Computed values

* pristine amorphous InGaZnO4, etch step *ZnCl + HCl(g) → *ZnCl-Cl + H (on 1 O) (HCl splitting its H-Cl bond; once the site has reacted with 1 HCl), at a site with one Zn that starts bonded to O at 1.96, O at 1.97, O at 2.05 and Cl at 2.30 Å, 1.16 nm² cell: r2SCAN+rVV10 (remark: one patch of a glass that a learned potential made; the reference surface relaxed to a lower form) final-state length of the newly formed Zn–Cl bond 2.23 angstrom